First-principles data

## monoclinic Pd₇Se₂ (001)/monoclinic Al₂O₃ (100) interface
r2SCAN+rVV10 results
remark: this method failed a lab check: work of separation
work of separation W_sep: 0.71 J m-2

## LaPt2 on Ga2AsP(001)
r2SCAN results
γ_int: 0.04 J m-2

## interface between VB and GaAs (110)
r2SCAN results
γ_int: 2.14 J m-2

## rhombohedral NaInSe₂ (101̄4) deposited on trigonal La₂O₂Se (011̄1)
r2SCAN+rVV10 with HSE06 band edges results
valence-band edge of the film above that of the substrate: 0.12 eV
conduction-band edge of the film above that of the substrate: -1.36 eV

## Ir (001)/β-silicon nitride-type Si₃N₄ (0001) interface
r2SCAN+rVV10 with HSE06 band edges results
φBn: 4.23 eV

## cubic CdTe (100) deposited on chalcopyrite-type ZnSnSb₂ (100), lattice match 3
r2SCAN+rVV10 with dielectric-dependent hybrid r2SCAN band edges results
remark: not checked against measurements
valence-band edge of the film above that of the substrate: -1.26 eV
conduction-band edge of the film above that of the substrate: 0.03 eV

## hexagonal TaB₂ (101̄1)/tetragonal BaNb₄O₆ (001) interface
r2SCAN+rVV10 results
work of separation W_sep: 1.50 J m-2
shortest nearest-neighbor distance across the interface: 2.28 Å
work function of the film minus that of the substrate: 1.35 eV

## R-3m GeSb2Te4(0001) on R3m MoS2(0001)
r2SCAN+rVV10 with HSE06 band edges results
valence-band edge of the film above that of the substrate: 0.97 eV

## trigonal Ni₂In₃ (0001) on a monoclinic As₂Te₃ (001) substrate
r2SCAN+rVV10 with HSE06 band edges results
remark: this method failed a lab check: a barrier's change between two metals on one substrate
φBn: 0.23 eV
φBp: 0.44 eV

## cubic VFeSb (110) deposited on tetragonal Sr₂TiO₄ (001)
r2SCAN+rVV10 with HSE06 band edges results
valence-band edge of the film above that of the substrate: 3.33 eV
conduction-band edge of the film above that of the substrate: 1.24 eV

## 1L-phosphorene/CoSi₂ (111) interface
r2SCAN+rVV10 results
remark: the sheet didn't stay whole
unrelaxed work of adhesion: 1.494 J m-2
vertical distance between the monolayer and the surface: 2.194 Å
WF of the contact: 5.301 eV
vacuum level with the sheet relative to that without it: -0.535 eV

## cubic InAs (110)/cubic CaSe (100) interface
r2SCAN+rVV10 results
work of separation W_sep: 0.53 J m-2
shortest nearest-neighbor distance across the interface: 2.90 Å
interface dipole Δ: 1.24 eV

## bilayer with MgPSe₃ on top of WSi₂N₄
r2SCAN+rVV10 with HSE06 band edges results
remark: this method failed a lab check: barrier for holes
valence-band edge of the bottom layer above that of the top layer: 0.883 eV

## NiB on CdTe(110)
r2SCAN results
γ_int: 0.83 J m-2

## I4/mcm CuAl2(110) on Pmc21 ScAlN2(010) [wurtzite (10-10)]
r2SCAN+rVV10 results
remark: this method failed a lab check: work of separation
work of separation W_sep: 2.25 J m-2

## YPd3 on GaN(10-10)
r2SCAN with HSE06 band edges results
remark: this method failed its lab check
φBn: 0.99 eV
φBp: 2.17 eV

## YAl0.5Lu0.5O3/KNbO3 on KNbO3(001)
a dielectric-dependent hybrid + spin-orbit coupling results
valence-band edge of the first layer above that of the second layer: -0.128 eV
computed band gap of the first layer: 6.765 eV
computed band gap of the second layer: 2.889 eV

## monolayer GeSe on Bi(0001)
r2SCAN+rVV10 with HSE06 band edges results
remark: this method failed a lab check: a barrier's change between two contacts, against spectra
φBn: 0.986 eV
φBp: 0.884 eV

## film of amorphous Al₀.₆Dy₀.₄O₁.₅ on GaN
r2SCAN results
remark: a learned potential made the glass
dielectric film density: 5.436 g/cc
optical dielectric constant of the insulator: 3.145

## interface between ScNiSi and F-terminated diamond (111)
r2SCAN results
γ_int: -5.59 J m-2

## NiAl(110) on MoSi-ended Mo3Si(001) (A15 structure)
r2SCAN+rVV10 results
work of separation W_sep: 3.51 J m-2
work of adhesion (limited to the metal's work of cohesion): 3.51 J m-2
contact angle: 41 deg
interface distance d_int: 2.00 Å

## NiAl (110)/TiO2-ended SrTiO₃ (001) interface
r2SCAN+rVV10 results
remark: this method failed a lab check: a work of adhesion's change between two substrates
work of separation W_sep: 1.41 J m-2
work of adhesion (limited to the metal's work of cohesion): 1.41 J m-2
contact angle: 107 deg

## tetragonal LaOCl (001)/tetragonal YPO₄ (110) interface
r2SCAN+rVV10 results
work of separation W_sep: 0.51 J m-2
shortest nearest-neighbor distance across the interface: 2.72 Å
interface dipole Δ: 0.00 eV

## tetragonal Cu₂WS₄ (001) deposited on orthorhombic BaCO₃ (101)
r2SCAN+rVV10 with HSE06 band edges results
valence-band edge of the film above that of the substrate: 0.19 eV
conduction-band edge of the film above that of the substrate: -3.77 eV

## interface between ZrIr₂ and Si (111)
r2SCAN results
γ_int: -0.08 J m-2

## film of amorphous Y₀.₈Si₀.₂O₁.₆ on InGaSb₂
dielectric-dependent PBE0 results
remark: a learned potential made the glass; this method failed its lab check
computed gate dielectric bandgap: 6.270 eV

## cubic VN (100)/orthorhombic KAuO₂ (010) interface
r2SCAN+rVV10 results
shortest nearest-neighbor distance across the interface: 2.76 Å
interface dipole Δ: 0.81 eV

## film of amorphous Hf₀.₇B₀.₃O₁.₈₅ on GaP
dielectric-dependent PBE0 results
remark: a learned potential made the glass; this method failed its lab check
computed gate dielectric bandgap: 6.813 eV

## tetragonal K₂PdCl₄ (100) deposited on orthorhombic BaCu₂S₂ (101)
r2SCAN+rVV10 with HSE06 band edges results
valence-band edge of the film above that of the substrate: -1.55 eV
conduction-band edge of the film above that of the substrate: -0.53 eV

## Cm InGa3N4(010) [wurtzite (11-20)] on Pmc21 AlGaN2(100) [wurtzite (11-20)]
r2SCAN+rVV10 results
work of separation W_sep: 4.76 J m-2
shortest nearest-neighbor distance across the interface: 1.84 Å
interface dipole Δ: 0.02 eV

## interstitial chlorine at an abrupt SiO₂/Si(001) interface, 1.69×10¹⁴ per cm²
r2SCAN results
remark: another sort of site lies lower; a nearly equal site gives another shift; an idealized interface; this method failed its lab check
segregation energy relative to bulk silicon: -1.66 eV

## P-3m1 Ge2Sb2Te5(0001) on P21 HfZrO4(001) [ferroelectric hafnia (100)]
r2SCAN+rVV10 with HSE06 band edges results
valence-band edge of the film above that of the substrate: 3.89 eV
conduction-band edge of the film above that of the substrate: -1.50 eV